At the DFT (PBEsol) level, AgZnPS$_{2}$O$_{2}$ (#5) shows a formation energy of -1.02 eV/atom.
At the HSE06 hybrid DFT level, SrZnO$_{2}$ (#152) shows a formation energy of -2.14 eV/atom.